Compound, Symmetry, System, Functional, "Defect's acceptor level, above the valence-band top [eV]", "Defect's deepest level, from the nearer band edge [eV]"
InSi8P, #160, B dopant on a Si site, "r2SCAN, against HSE06's band edges", 0.05, 0.05